hexagonal close-packed Al was studied in DFT (PBE), where its elastic constant C13 equals 53.94 GPa, its elastic constant C33 equals 112.7 GPa and its elastic constant C44 equals 12.04 GPa.